First-principles data

compound; system; functional; remark; ¹¹B Fermi contact term A_iso [MHz]; axial part b of the boron-11 hyperfine tensor (where A∥ = a + 2b) [MHz]; ¹¹B quadrupolar coupling constant C_Q [MHz]; Voronoi atomic spin population ρ [electrons]
c-BN; defect pair of a B monovacancy and a substitutional S impurity at the N site (V_B–S_N), charge +1, spin 1/2, about Cs symmetry, nucleus: B with 3 N at 1.53 to 1.55 Å and 1 S at 1.88 Å, 3.1 Å from the atom with the most spin, mean of 2 alike; DD-PBE0 on HSE06 geometries; may be spin-contaminated; 12.4; 4.45; 1.16; 0.047